{"formula": "rhombohedral BaIr", "sg": "#166", "xc": "PET-OMat-S (machine-learned potential)", "mean atomic volume [Å³ per atom]": 37.3}
{"formula": "monoclinic Ni2CuAuTe8", "sg": "#12", "xc": "DFT (r2SCAN)", "mean atomic volume [Å³ per atom]": 24.9}
{"formula": "rhombohedral BaAuO2", "sg": "#166", "xc": "DFT (r2SCAN)", "mean atomic volume [Å³ per atom]": 23.2}
{"formula": "A15 W3Si", "xc": "PET-OMat-S (machine-learned potential)", "mean atomic volume [Å³ per atom]": 15.1}
{"formula": "monoclinic SiGe5O12", "sg": "#8", "xc": "rigid-ion Morse (force field)", "mean atomic volume [Å³ per atom]": 14.4}
{"formula": "cubic ordered BaTe0.25Se0.75", "sg": "#229", "xc": "PET-OMAD-S (machine-learned potential)", "mean atomic volume [Å³ per atom]": 31.9}
{"formula": "monoclinic HfZrTi2O8", "sg": "#3", "xc": "DFT-PBEsol", "mean atomic volume [Å³ per atom]": 10.4}
{"formula": "monoclinic HfNbCoGe2", "sg": "#12", "xc": "PET-OMat-S (machine-learned potential)", "mean atomic volume [Å³ per atom]": 16.0}
{"formula": "Zr8N3O2", "sg": "C2/m", "xc": "DFT (r2SCAN)", "mean atomic volume [Å³ per atom]": 14.8}
{"formula": "tetragonal MgHf4In5", "sg": "#123", "xc": "DFT-PBEsol", "mean atomic volume [Å³ per atom]": 21.0}
{"formula": "cubic RhNiZn2", "sg": "#225", "xc": "DFT (r2SCAN)", "mean atomic volume [Å³ per atom]": 12.5}
{"formula": "orthorhombic SrMg2O3", "sg": "#71", "xc": "mBEEF", "mean atomic volume [Å³ per atom]": 12.3}
{"formula": "hexagonal TiIrGe", "sg": "#187", "xc": "r2SCAN+SOC", "mean atomic volume [Å³ per atom]": 15.0}
{"formula": "tetragonal Ti2Mo2N3", "sg": "#139", "xc": "DFT (r2SCAN)", "mean atomic volume [Å³ per atom]": 10.7}
{"formula": "Pu2TaRh9", "sg": "P-3m1", "xc": "r2SCAN+D3(BJ)-ATM", "mean atomic volume [Å³ per atom]": 15.1}
{"formula": "Zn2TiSnO6", "sg": "R3", "xc": "rigid-ion Morse (force field)", "mean atomic volume [Å³ per atom]": 10.6}